DFT results

* B_Ni substitutional defect in amorphous Ni60Nb40, site-averaged: r2SCAN meta-GGA (remark: this method missed its lab check; a learned potential made the glass; some hops differ from the host atom's; only 2 sites gave a value; sites were chosen for an easy hop of the host's atom) vacancy-hop activation energy relative to Ni self-diffusion (migration barrier difference minus binding energy) 0.01 eV